DFT results

Ca/Ta co-substituted wurtzite GaN with cation-site fractions of 4.17% Ca and 2.08% Ta, σ = 0, single SQS configuration, Ga45Ca2TaN48 by HSE06 (remark: this method missed its lab check) => theoretical bandgap energy (counting any defect levels) 3.06 eV
monoclinic P21/c ZrO2 with 6.25% cation-site Sb doping and 1.56% of O sites vacant for charge compensation, σ = 0, single SQS configuration, Zr30Sb2O63 by HSE06 (remark: not checked against measurements) => theoretical bandgap energy (counting any defect levels) 3.16 eV